First-principles data

Within DD-RSH-CAM, triclinic HgCu2BrCl2I (P1) is found to have a theoretical band gap of 2.9 eV.
Within MS2, tetragonal AlInHf2C (P4/mmm) is found to have a theoretical band gap of 0.0 eV.
trigonal Li6OTe2 (P-3m1) was studied in mBJ, where its theoretical band gap equals 2.8 eV.
tetragonal K2Fr2OI2 (I4/mmm) was studied in LDA, where its theoretical band gap equals 1.1 eV.
orthorhombic ordered Ga0.8Al0.2Sb (Imm2) (+4.5% shear deformation between [001] and [010]) was studied in B3PW91, where its theoretical band gap equals 0.9 eV. In the lab, Ga0.8Al0.2Sb (alloy, F-43m) shows a band gap of 0.94 eV (300 K, cast ingot, p-type 8.6e17 to 2.8e18 cm-3, optical).
orthorhombic HgSbS3 (Cmc2_1) (using the InSbS3 cell parameters) was studied in rVV10, where its theoretical band gap equals 0.0 eV.
Within HSE, rhombohedral AlGaB3N5 (R3m) ((0001)-plane biaxial strain: +1.5%) is found to have a theoretical band gap of 3.9 eV.
Within LDA, anatase (TiO2) (+3% shear deformation between [001] and [100]) is found to have a theoretical band gap of 2.0 eV. When unstrained TiO2 (anatase, I41/amd) is measured, the band gap is 3.15 eV.
Within HSE, Li2Nb2Se3S (P3m1) (-1.5% uniaxial strain along [11-20]) is found to have a theoretical band gap of 1.0 eV.
Within HSE, orthorhombic ordered Sn0.5Ge0.125Si0.375 (Pmm2) is found to have a theoretical band gap of 0.3 eV.
Within TASK, cubic SnS2 (Fd-3m) (uniaxial strain ε = -3.6% along [001]) is found to have a theoretical band gap of 1.9 eV. Experiment gives unstrained SnS2 (hexagonal, P-3m1) a band gap of 2.3 eV.
Within HSE, rhombohedral In2Hf2N (R-3m) (using the Ti2In2N cell parameters) is found to have a theoretical band gap of 0.0 eV.
Within GW (G0W0@r²SCAN), orthorhombic BiLi2Rb4Sb (Amm2) (uniaxial strain ε = -3% along [001]) is found to have a theoretical band gap of 1.4 eV.
tetragonal Pt2RuZr3 (P4/mmm) was studied in SG4, where its theoretical band gap equals 0.0 eV.
Within HSE, Fe2Co3Ni (P4mm) is found to have a theoretical band gap of 0.0 eV.
K3Sc2AlSb3H3 (R3) (on the lattice of Rb3Sc2AlSb3H3) was studied in r²SCAN, where its theoretical band gap equals 1.8 eV.